Calculated properties

a regular Si atom (as a self-trapping site) near the interface of HfO2/SiO2 on Si0.75Ge0.25(001) strained to Si, 2.4 Å into the amorphous SiO2 from interface 1, the upper (001) face of Si0.75Ge0.25 against SiO2, at a site bonded to 4 O, Fermi level at the VBM of Si0.75Ge0.25 by r²SCAN (remark: one site in one model; not checked against measurements) → energy to form charge state 0 from the neutral as-built site 0.00 eV
a regular Si atom (as a self-trapping site) near the interface of HfO2/SiO2 on Si(001), 0.2 Å into the amorphous HfO2 from interface 2, the first interface of SiO2 with HfO2, at a site bonded to 4 O, Fermi level at the VBM of Si by r²SCAN (remark: one site in one model; not checked against measurements) → energy to form charge state 0 from the neutral as-built site 0.00 eV
regular Ga atom (as a self-trapping site) near the interface of amorphous Al2O3 on amorphous InGa3Zn2O8, 4.1 Å into the amorphous InGa3Zn2O8 from interface 1, at a site bonded to 4 O, Fermi level at the VBM of amorphous InGa3Zn2O8 by HISS (remark: one site in one model; not checked against measurements) → energy to form charge state 0 from the neutral as-built site 0.00 eV
regular O atom (as a self-trapping site) near the interface of SiO2 on the polar faces of 4H-SiC, 1.0 Å into the amorphous SiO2 from interface 1, the Si face, (0001), of 4H-SiC against SiO2, at a site bonded to 2 Si, Fermi level at the VBM of 4H-SiC by r²SCAN (remark: one site in one model; not checked against measurements) → energy to form charge state 0 from the neutral as-built site 0.00 eV